Simulation summary

When neutral selenium on the tin site (Se_Sn) in Pt2S4Se2Sn in No. 156 (36-atom cell) is calculated with HSE06+D3, the mean outward shift of the defect site's first shell of neighbours is -0.023 Å and the largest shift of a host atom is 0.063 Å.
When the (110) surface of Zr2TaFe in P4mm (8.8 Å film) is calculated with HSE06 hybrid DFT, the density of states within about 0.2 eV of the Fermi level is 0.515 states/eV per atom, the spin polarisation near the Fermi level is -20.88 % and the largest spin moment on one atom is 2.694 μB.